DFT (LDA) run on ordered Ga₀.₂₅Sc₀.₇₅N [Pmmm, #47] finished: volume = 10.5 Å³ per atom
DFT (PBEsol) run on In₃PAsSb [P3m1, #156] finished: volume = 29.3 Å³ per atom